First-principles data

* Ni3PtW (#8): PET-OMat-S (machine-learned potential) K_0 235 GPa